First-principles data

formula; method; remark; electron injection barrier [eV]; hole injection barrier [eV]
La on BP(001); r²SCAN with HSE06 band edges; "this method failed a lab check: a barrier's change between two contacts on one III–V crystal; this method failed a lab check: a barrier's change between two nitrides or other such compounds on Si or Ge"; 0.831; 1.12
YZn(100)/monoclinic BiVO4(010) stack; r²SCAN+rVV10 with HSE06 band edges; this method failed a lab check: a barrier's change between two metals on one substrate; 0.256; 2.88